{"formula": "polar orthorhombic (Pca21) Hf0.5Zr0.5O2 with C on 6.25% of the cation sites", "case": "stress-free, one quasi-random Hf15Zr15C2O64 cell, single domain, axis 1 the long one and 3 along the polarization as counted from fluorite", "xc": "DFT-HSE06", "remark": "not checked against measurements", "piezoelectric coefficient d33 [pm/V]": -0.1, "piezoelectric coefficient d31 [pm/V]": -4.3, "piezoelectric coefficient d32 [pm/V]": -1.9, "piezoelectric coefficient d15 [pm/V]": -4.1, "piezoelectric coefficient d24 [pm/V]": 5.1, "piezoelectric strain coefficient d33,f of a laterally clamped film, along c [pm/V]": -1.81}
{"formula": "Ga dangling bond (backed by three N) with added OH near the interface of Al2SiO5 on GaN(0001)", "case": "0.8 Å inside GaN from interface 1, Al₂SiO₅/GaN on the (0001) Ga face", "xc": "DFT-HSE06", "remark": "one site in one model; the site was built around H, so may be tight; a lower structure may be missing; the passivant also bonds to other atoms; not checked against measurements", "OH-radical binding energy (bound if >0), q = 0 before and after binding [eV]": 4.17, "binding energy (positive if bound) relative to a free OH radical (Fermi level at the VBM of GaN) [eV]": 1.26, "binding energy (positive if bound) relative to a free OH radical (Fermi level at mid-gap of GaN) [eV]": 2.86, "binding energy (positive if bound) relative to a free OH radical (Fermi level at the CBM of GaN) [eV]": 4.17}
{"formula": "HfO2", "sg": "P21/c", "case": "baddeleyite structure, axes a < b < c, β = 100°, in compression along [001], other stresses relaxed", "xc": "DFT-r2SCAN", "σ_true (compression positive) at compressive strain ε = 12% [GPa]": 20.1, "σ_true (compression positive) at compressive strain ε = 14% [GPa]": 21.4, "σ_true (compression positive) at compressive strain ε = 16% [GPa]": 27.2, "σ_true (compression positive) at compressive strain ε = 16.5% [GPa]": 29.5, "σ_true (compression positive) at compressive strain ε = 17% [GPa]": 32.0, "σ_true (compression positive) at compressive strain ε = 18% [GPa]": 37.5}
{"formula": "C54 TiSi2(001) under a thin melt-quenched SiO2 layer deposited with about 4 extra O atoms per nm²", "case": "layer of 42 atoms per nm², mean of 2 samples, 157 Å² surface cell, with a the shortest axis and c the longest", "xc": "DFT-r2SCAN", "remark": "a learned potential made the layer; the bare face reconstructs in this cell", "average interfacial Si-O bond length (added atoms to substrate) [Å]": 1.73, "average interfacial Ti-O bond length (added atoms to substrate) [Å]": 2.08}
{"formula": "AlIn₃As₄", "sg": "P4̄3m", "case": "C atom occupying an Al lattice site (CAl), alloy with ordered site occupancies", "xc": "r²SCAN+rVV10", "N_unpaired (q = +1)": 0.0, "N_unpaired (q = 0)": 1, "on-site magnetic moment of C in the 0 charge state, integrated over the PAW sphere [Bohr magnetons]": 0.12}
{"formula": "the reaction (CH3)2NNH2* → N(CH3)2* + NH2* on Cu(111)", "xc": "harmonic transition-state theory on RPBE//rev-vdW-DF2", "remark": "the reactant is unbound in this method, so this means little", "log10(k_f/s⁻¹) at 200 °C": 5.9, "log10(k_f/s⁻¹) at 300 °C": 7.3, "log10(k_f/s⁻¹) at 400 °C": 8.3}
{"formula": "surface reaction C₂H₂(ads) → CHC(ads) + H(ads) on Al/Ni-terminated NiAl(110) initially covered with 3.2 I adatoms per nm²", "case": "A = 0.94 nm²", "xc": "harmonic transition-state theory on optB88-vdW//rev-vdW-DF2", "remark": "the same calculation in rev-vdW-DF2 missed its lab check on clean surfaces' barriers; the barrier may be too high, as the path starts above the reactants' lowest state; any barrier to entering the layer is left out", "log10(reaction probability per collision from the gas) at 300 °C, site blocking by the layer ignored": 0.0}
{"formula": "amorphous InGaZnO4 of low density (5.24 g/cm³)", "case": "O atom (of a hydroxyl; neighbours Ga at 1.84 Å (which has 4 O), Zn at 2.00 Å (4 O); H at 0.982 Å; 0.98 Å from the defect) at interstitial H (charge +1; as a hydroxyl; nearest metals Ga at 2.3 Å, Zn at 2.6 Å, Zn at 2.8 Å, Ga at 3.3 Å and In at 3.5 Å), 1 eV broadening, energy scale calibrated to ZnO's measured peak", "xc": "r²SCAN with half a core hole", "remark": "such values missed their lab check; a learned potential made the glass", "O K-edge XANES onset energy at σ = 0.25 Mb [eV]": 534.41, "O K-edge XAS centroid (528–548 eV) [eV]": 540.22, "O K-edge XAS peak position (only peak) [eV]": 540.1}
{"formula": "HNMe2 adsorbed on Mo(110), with half a layer of O in threefold hollows (2×1)", "case": "molecular adsorbate, areal density 0.89 nm⁻²", "xc": "vdW-DF2", "d_min(N_ads-Mo_surf) [Å]": 2.49}
{"formula": "bare W(110)", "case": "(cyclopentadienyl)tris(dimethylamido)hafnium adsorbed on a full inhibitor layer of diethyl sulfide (bound by Et2S → C2H5S* + C2H5*; 2.7 per nm²), 1.48 nm² cell", "xc": "r²SCAN+rVV10", "remark": "not checked against measurements", "molecular adsorption energy (negative if bound) [eV]": -0.78}
{"formula": "otherwise H-terminated Ge(001)-(2×1)", "case": "reaction Cl* + H* → HCl(g) (recombinative desorption; both atoms leave one Ge atom) with both atoms from the first of two neighbouring top atoms that aren't dimerised (GeH-Cl and GeH-H), surface supercell of 2.56 nm²", "xc": "transition-state theory on HSE06-D3(BJ)//r²SCAN+rVV10", "remark": "r2SCAN+rVV10 missed its lab check on barriers", "common logarithm of the reaction rate constant over the barrier (s⁻¹) at T = 300 °C": -3.2, "common logarithm of the reaction rate constant over the barrier (s⁻¹) at T = 400 °C": -0.7, "common logarithm of the reaction rate constant over the barrier (s⁻¹) at T = 500 °C": 1.2}
{"formula": "gallium monophosphide (GaP)", "case": "interstitial Mg atom (Mgᵢ), q = +2, defect density 1×10²⁰ cm⁻³, without phonon-carrier scattering", "xc": "PBEsol (partly with r²SCAN force constants) + T-matrix and Boltzmann transport", "remark": "the same calculation in r2SCAN missed its lab check on dopants that give free carriers; the defect's scattering is probably a little low", "reduction in lattice thermal conductivity at room temperature [%]": 45, "additional thermal resistivity at room temperature [m K/kW]": 8.3}
{"formula": "rutile TiO₂ supercell (8 formula units) containing 1 interstitial H plus 1 Al substituting for Ti", "case": "most stable candidate in the search, 0% biaxially strained (110) layer with P1 symmetry", "xc": "r²SCAN+rVV10", "remark": "not checked against measurements", "E(strained) − E(stress-free) [meV per formula unit]": 0.0, "mean in-plane stress σ_∥ (tension positive) [GPa]": 0.0}
{"formula": "SiMe3Cl adsorbed on α-cristobalite SiO2(101) with 4.9 Si-CH3 per nm²", "case": "molecular adsorbate, areal density 0.61 nm⁻²", "xc": "r²SCAN+rVV10", "surface deformation energy [eV]": 0.01, "deformation energy of the adsorbate [eV]": 0.01, "interaction energy (E_int) of the distorted fragments, adsorbate and surface [eV]": -0.34, "ΔE_c,nl on adsorption (nonlocal dispersion term) [eV]": -0.24}
{"formula": "polar orthorhombic (Pca21) Hf0.5Zr0.5O2 with Sn on 6.25% of the cation sites", "case": "stress-free, one quasi-random Hf15Zr15Sn2O64 cell", "xc": "DFT-PBEsol", "remark": "not checked against measurements", "ε_∞ (mean)": 5.32}
{"formula": "AlPt", "sg": "P2₁3", "case": "unsupported Ø 0.46 nm nanowire with [110] axial orientation, made, Al₄Pt₄ per period, 8 atoms in total", "xc": "RPBE on rescaled r²SCAN geometries", "remark": "not checked against measurements; partly reconstructed from the ideal cut", "formation energy per atom relative to the parent bulk crystal at 0 K [eV/atom]": 1.284, "excess energy normalized by the nominal surface area at 0 K [J/m2]": 1.60}
{"formula": "zincblende GeSi", "case": "Nb atom occupying a Ge lattice site (NbGe), ordered supercell, defect charge +1, Nb displaced from the lattice site after relaxation, excluding scattering by free carriers", "xc": "r²SCAN + T-matrix and Boltzmann transport", "remark": "this method missed its lab check on dopants that give free carriers; the real, disordered material conducts heat much less well", "n_defect for a 10% reduction in κ_L at room temperature [per cm³]": 3.2e+18, "n_defect for a 50% reduction in κ_L at room temperature [per cm³]": 4.2e+19}
{"formula": "h-BN-like AlN with 33.3% Er substitution on the cation sublattice, layers constrained to be planar", "case": "zero stress, one Al₃₂Er₁₆N₄₈ special quasirandom structure (SQS)", "xc": "HSE06 on r²SCAN+rVV10 geometries", "remark": "this method missed its lab check; 4f levels left out", "computed band gap E_g (counting any defect levels) [eV]": 2.53}
{"formula": "L12 scandium trialuminide", "sg": "Pm3̄m", "case": "Ta atom occupying an Al lattice site (TaAl)", "xc": "DFT-PBEsol", "remark": "not checked against measurements", "algebraically smallest eigenvalue of P_ij, the elastic dipole tensor (positive if the crystal expands) [eV]": 2.2, "middle principal value of the elastic dipole tensor P_ij (positive = expands the crystal) [eV]": 2.2, "highest principal component of the elastic dipole tensor, P_max (positive for expansion of the host) [eV]": 6.7}
{"formula": "AlPd", "sg": "P2₁3", "case": "single Al self-diffusion hop by the vacancy mechanism, jump vector (-0.19, 0.31, 0.5) in fractional coordinates, jump length 3.01 Å", "xc": "RPBE + a wind-force scattering model", "remark": "the same calculation in r2SCAN missed its lab check; its sign is often wrong in transition metals", "electron-wind parameter K = ρZ_wind for I ∥ jump vector, counted negative when the wind drives the atom along the electron flow [μΩ·cm]": -85}
{"formula": "rutile TiO₂ supercell (16 formula units) containing 2 interstitial H plus 1 Ca substituting for Ti", "case": "most stable configuration found, fully relaxed cell, P1 symmetry, parent rutile axes a ≤ b, monodomain response at 0 K and fixed strain", "xc": "DFT-PBEsol", "remark": "the same calculation in r2SCAN+rVV10 missed its lab check; the rutile cell can't hold a distortion that may lower it; undoped rutile TiO2 comes out much too soft", "mean static dielectric constant ε_0": 142, "total (electronic + ionic) dielectric constant along a": 120, "b-axis static k value": 110, "total (ionic + electronic) dielectric constant in the c direction": 197}
{"formula": "amorphous In-Ga oxide (In:Ga = 2:1)", "case": "O atom (bonded to 1 In and 2 Ga; to 2 In and 2 Ga without the defect; 2.77 Å from the defect) at an O vacancy holding one H (charge +1; as H on metal; the missing O was bonded to 2 In and 1 Ga; nearest metals In at 2.0 Å, In at 2.1 Å, Ga at 2.8 Å, In at 3.1 Å and Ga at 3.2 Å)", "xc": "HSE06 on r²SCAN geometries", "remark": "such values missed their lab check; a learned potential made the glass; includes a lasting rearrangement of the glass; the sign means little, as η is near 1", "nuclear quadrupole coupling constant C_Q of ¹⁷O [MHz]": 5.49}
{"formula": "gas-phase fragmentation of the GaH₃(C₂H₄)⁻ anion to H⁻ and neutral GaH₂(C₂H₄)", "xc": "ωB97M-V//ωB97X-D3(BJ)", "remark": "not checked against measurements", "dissociation energy (T = 0 K) [eV]": 2.71}
{"formula": "an O vacancy with added N near the interface of amorphous Al2O3 on amorphous In3GaZn2O8", "case": "0.6 Å into the amorphous In3GaZn2O8 from interface 2", "xc": "DFT-HSE06", "remark": "one site in one model; a metastable level; the glass itself may hold the carrier; includes a wider rearrangement of the stack; this method missed its lab check", "E_t − E_v (+3/+2), a-In₃GaZn₂O₈ [eV]": 1.54, "E_t − E_v (+2/+1), a-In₃GaZn₂O₈ [eV]": 1.35}
{"formula": "Fe_Se point defect in suspended monolayer 2H-WSe₂", "xc": "DFT-HSE06", "stable defect charge q (E_F = midgap) [e]": 0.00, "most positive stable charge state [e]": 1, "lowest accessible stable charge state q [e]": -1}
{"formula": "single gas-phase pair of neutral Na and Bi atoms", "case": "lowest-lying state found, unrestricted orbitals", "xc": "scalar-relativistic r²SCAN", "expectation value of the total spin-squared operator S² at r = 0.25 Å": 0.24, "expectation value of the total spin-squared operator S² at r = 0.3 Å": 0.00, "expectation value of the total spin-squared operator S² at r = 0.35 Å": 0.00, "expectation value of the total spin-squared operator S² at r = 0.4 Å": 0.00, "expectation value of the total spin-squared operator S² at r = 0.45 Å": 0.00, "expectation value of the total spin-squared operator S² at r = 0.5 Å": 0.00}
{"formula": "gaseous Ag(CO)", "case": "name: carbonylsilver", "xc": "ωB97M-V without VV10//ωB97X-D3(BJ)", "permanent dipole moment (PDM) [D]": 0.69}
{"formula": "supported Ag_6 cluster on bare β-phase Si₃N₄(0001)", "case": "lowest-lying isomer found, unreacted with the support", "xc": "DFT-PBEsol", "remark": "the same calculation in r2SCAN+rVV10 missed its lab check; the surface is metastable, as it has a lower form", "energy per atom to break the cluster up completely into isolated adatoms on the surface [eV]": 0.30, "E_detach (one atom to an isolated adatom) [eV]": 0.41, "E/atom above the bulk metal [eV]": 0.36, "average binding energy per atom of the supported cluster, free-atom reference (positive = bound) [eV]": 2.73, "fragmentation energy, N → 4 + 2 atoms, both fragments adsorbed [eV]": 0.65, "fragmentation energy, N → 3 + 3 atoms, both fragments adsorbed [eV]": 0.84}
{"formula": "single gas-phase pair of neutral Al and Zr atoms", "case": "lowest state found, classical two-body scattering using the repulsive portion of V(R), COM collision energy", "xc": "scalar-relativistic Hartree-Fock", "remark": "not checked against measurements", "diffusion cross-section Q⁽¹⁾ at E = 100 eV [Å²]": 3.92, "diffusion cross-section Q⁽¹⁾ at E = 300 eV [Å²]": 2.20, "diffusion cross-section Q⁽¹⁾ at E = 1000 eV [Å²]": 1.04, "diffusion cross-section Q⁽¹⁾ at E = 3000 eV [Å²]": 0.489}
{"formula": "the aqueous cleavage of the Si-N bond of Si(NH2)3-NH2 (a cluster model of silicon nitride) by HF2⁻", "case": "3 further explicit waters, etchant at 1 mol/L, an alternative to the lowest path found, associative path", "xc": "PBE0-D3(BJ)/SMD//B3LYP-D4", "remark": "this method missed its lab check; ωB97M-V's Si-N barriers are far below those from measured etch rates", "activation free energy at 25 °C (largest rise from the reactants or any earlier minimum) [kJ mol⁻¹]": 40.3}
{"formula": "TiO₂ (rutile phase, 8-f.u. supercell, 6 Ti replaced with Sn)", "case": "single SQS, zero stress, space group Imm2, ideal rutile axes with a ≤ b", "xc": "DFT (LDA)", "remark": "not checked against measurements; functionals disagree on whether it's polar; undoped rutile TiO2 comes out much too soft; includes local shifts around the defects", "mean polar off-centring of titanium along the a axis [Å]": 0.000, "average polar shift of Ti in the b direction [Å]": 0.000, "mean polar off-centring of titanium along the c axis [Å]": 0.014, "polarization estimated from nominal ionic charges [μC cm⁻²]": 0.7}
{"formula": "Ga₀.₇₅Sc₀.₂₅N (wurtzite), Al content 8.33% of cation sites", "case": "stress-free, single Ga₃₂Sc₁₂Al₄N₄₈ special quasirandom structure, collective polarization reversal through the hexagonal-BN-like intermediate", "xc": "DFT-PBEsol", "spontaneous polarisation along c, taken as half the switched charge [μC cm⁻²]": 121.1}